First-principles data

According to r²SCAN, the (1 1 0) surface of monoclinic Ir₂Fe₃ (space group C2/m, #12) has a γ_surf of 2.57 J/m².